DFT results

compound	space group	case	functional	average volume per atom [A^3/atom]
Ge4SSeTe2	Cm	-	rev-vdW-DF2	25.2
AlInPI	P4mm, tetragonal	-	DFT-LDA	25.9
PbTlClI$_{2}$	P4/mmm, tetragonal	at 3 GPa	DFT (PBEsol)	37.9
Sn$_{3}$SSe$_{2}$	P$\bar{3}$m1, trigonal	at 3 GPa	MACE-MPA-0 (machine-learned potential)	25.4